Simulation summary

| compound | system | method | remark | result |
|---|---|---|---|---|
| fluorinated α-Al2O3 (0001) surface with an F coverage of 10.2 nm⁻² | ligand transfer F* + Si(CH3)3(NMe2) → NMe2* + SiF(CH3)3, which hands NMe2 to a top Al atom (originally bonded to 2 O and 2 F), surface area of 1.37 nm² per cell | ωB97M-V//r2SCAN+rVV10 | r2SCAN+rVV10 missed its lab check on barriers; the starting site has a lower form | activation energy from the adsorbed state 1.25 eV; energy of the TS referenced to the separated reactants -0.46 eV; backward barrier from the adsorbed product state 0.23 eV; Ea,overall (largest rise from any state to a later one, incl. desorption) 1.39 eV |
| amorphous InGaZnO4 with 6.9 OH per nm² | reaction O-H* + SnBr4 → O-SnBr3* + HBr (first ligand exchange), 1.16 nm² cell | HSE06-D3(BJ)//r2SCAN+rVV10 | r2SCAN+rVV10 missed its lab check on barriers; a higher saddle may lie on the way; a lower path may exist; no saddle was found; one patch of a glass that a learned potential made; other bonds change too | activation energy from the adsorbed state 1.34 eV; overall ΔE‡ including the desorption step (greatest rise from any state to any that follows it) 1.34 eV |
| α-cristobalite SiO2(101) with 4.9 single silanols per nm² | reaction O-WF5* + BH3 → O-WHF4* + BH2F (ligand swap with a co-reactant; following O-H* + WF6 → O-WF5* + HF; the grafted W is bonded to one O of the surface), 1.63 nm² cell | RPBE//r2SCAN+rVV10 | not checked against measurements; a higher saddle may lie on the way; a lower path may exist | activation energy from the adsorbed state 1.14 eV; apparent barrier referenced to separated reactants 0.67 eV; Ea,rev (from an intermediate) 0.38 eV; Ea,overall incl. desorption (largest energy increase from any state to a later one) 1.14 eV |
| hydroxylated bixbyite In2O3(111) with 3.4×10¹⁴ cm⁻² bridging OH groups | reaction O-ZnMe* + H2O → O-Zn(OH)* + CH4 (co-reactant's ligand exchange; following O-H* + ZnMe2 → O-ZnMe* + CH4; the grafted Zn is bonded to one O and one OH of the surface), A = 1.78 nm² per surface cell | rev-vdW-DF2//r2SCAN+rVV10 | r2SCAN+rVV10 missed its lab check on barriers | activation energy from the adsorbed state 1.45 eV; apparent barrier referenced to separated reactants 0.50 eV; backward barrier from the adsorbed products 0.94 eV |
| surface-fluorinated monoclinic ZrO2(-111) (F coverage: 18.0 atoms/nm²) | ligand transfer F* + BBr3 → Br* + BFBr2, which hands Br to a top Zr atom (originally bonded to 5 F and 3 O), surface area of 1.33 nm² per cell | r2SCAN+rVV10 | this method missed its lab check on barriers; a higher saddle may lie on the way; the starting site has a lower form; the surface is metastable, as it has a lower form | activation energy from the adsorbed state 0.42 eV; energy of the TS referenced to the separated reactants -0.06 eV; reverse activation barrier relative to an intermediate 0.24 eV |
| (111) surface of germanium with one H atop every top-layer Ge atom | etch step I(g) → I (on the site's own Ge), with none of the surface's bonds parted (the first reaction of I• near the Ge-Ge back bond of (*Ge)3GeI), surface area of 1.25 nm² per cell | RPBE//r2SCAN+rVV10 | r2SCAN+rVV10 missed its lab check on barriers; a barrierless path may exist; a lower path may exist; another bond may react more easily; its electronic state is in doubt; semilocal DFT tends to lower or remove radicals' barriers; the saddle may be that of another motion | activation energy from the adsorbed state 0.46 eV |
| fluorinated wurtzite ZnO(10-10), with 11.9 F per nm² | ligand transfer F* + ZrCl4 → Cl* + ZrFCl3, which hands Cl to a top Zn atom (originally bonded to 4 F and 1 O), 1.34 nm² cell | rev-vdW-DF2//r2SCAN+rVV10 | r2SCAN+rVV10 missed its lab check on barriers; a higher saddle may lie on the way; other bonds change too; the surface is metastable, as it has a lower form | activation energy from the adsorbed state 0.31 eV |
| β-Si3N4(0001) with 6.0 NH2 and 6.0 NH per nm² | etch step (*N)2(*NH)SiCl + HCl(g) → (*N)(*NH)SiCl2 + *NH (HCl breaking the Si-N back bond (to *N)), 1.50 nm² cell | RPBE//r2SCAN+rVV10 | r2SCAN+rVV10 missed its lab check on barriers; a higher saddle may lie on the way; a proton is already shared or passed in the adsorbed state; the saddle covers only part of the step | activation energy from the adsorbed state 3.17 eV |
| Cl-covered Ru(10-10) (6.5 Cl atoms per nm² on the terrace) | etch step *RuO2 + *Cl → RuO2Cl(g) (the Ru is an adatom, and takes Cl from the terrace), surface area of 0.92 nm² per cell | r2SCAN+rVV10 | not checked against measurements; r2SCAN+rVV10's magnetism here may be an artefact | Ea 0.52 eV; backward barrier from the adsorbed product state 0.19 eV |
| bare WO3(001) in the monoclinic phase | reaction AlMe3 → AlMe2* + Me* (dissociative adsorption), A = 1.08 nm² per surface cell | RPBE//r2SCAN+rVV10 | r2SCAN+rVV10 missed its lab check on barriers; charge probably enters the slab's conduction band, so it's sensitive to the k-mesh and method | activation energy from the adsorbed state 1.23 eV; Ea,overall (largest energy increase from any state to a later one) 1.28 eV |
| hydroxylated anatase TiO2(001) with 4.7×10¹⁴ cm⁻² terminal OH groups | reaction O-H* + Ti(C5Me5)(OMe)3 → O-Ti(C5Me5)(OMe)2* + MeOH (first ligand exchange), A = 1.28 nm² per surface cell | r2SCAN+rVV10 | this method missed its lab check on barriers; a lower path may exist | activation energy from the adsorbed state 0.36 eV; apparent barrier referenced to separated reactants -1.02 eV; backward barrier from the adsorbed products 0.15 eV; Ea,overall incl. desorption (largest energy increase from any state to a later one) 0.85 eV |
| H-covered GaN(0001) surface | reaction Mg(C5H5)2(g) + H* → MgC5H5* + C5H6(g) (exchange with a surface group; the molecule's C atom bonds to the surface group's H atom, and the rest of the molecule stays on the surface) at a surface Ga atom, H coverage of 3/4 monolayer, surface supercell of 1.05 nm² | RPBE//r2SCAN+rVV10 | not checked against measurements; crowded by its periodic images; other bonds change too | highest minimum-to-saddle barrier 1.46 eV |
| otherwise H-covered Ge(110) | reaction Cl* + H* → HCl(g) (recombinative desorption) at two top atoms that face each other across a trough (Ge-Cl and Sn-H), 1.36 nm² cell | RPBE//r2SCAN+rVV10 | r2SCAN+rVV10 missed its lab check on barriers; no saddle was found | Ea 1.24 eV |
| amorphous Nb2O5 | reaction Nb-O + CH3OH → Nb-OCH3 + H-O of one molecule with one Nb-O bond, at one 2.05 Å bond picked as typical, with the attacked Nb bonded to 7 O, and the leaving O to 2 Nb at an angle of 110° to the bond | r2SCAN on r2SCAN+rVV10 geometries | barely checked against measurements; a learned potential made the glass; other bonds change too; probably about 0.2 eV too low, to judge by coupled cluster on molecules; the search is unsure in glasses with a metal; includes the molecule's move from another atom, where it may react more easily; the attacked bond doesn't fully break | barrier height from the molecule's lowest-energy configuration adjacent to the bond 1.36 eV |
| AlAs(110) slab, otherwise clean | reaction CH3* → CH2* + H* (decomposition of an adsorbed fragment; the group's H moves to a surface Al atom that is two bonds from its site, and its C atom bonds to a surface As atom that is bonded to its site) at two bonded surface atoms (Al-CH3 and As-H), in-plane supercell area of 1.36 nm² | RPBE//r2SCAN+rVV10 | r2SCAN+rVV10 missed its lab check on barriers | Ea 3.00 eV; reverse barrier 1.66 eV |
| H/Si(110) surface, H-covered everywhere but the reaction site | reaction Si2H6(g) → Si2H5* + H* (dissociative adsorption) at two top atoms that face each other across a trough (bare Si and bare Si), A = 1.25 nm² per surface cell | rev-vdW-DF2//r2SCAN+rVV10 | r2SCAN+rVV10 missed its lab check on barriers; a barrierless path may exist | activation energy from the adsorbed state 0.04 eV; apparent barrier referenced to separated reactants -0.23 eV; reverse barrier 2.22 eV; Ea,overall (largest energy increase from any state to a later one) 0.04 eV |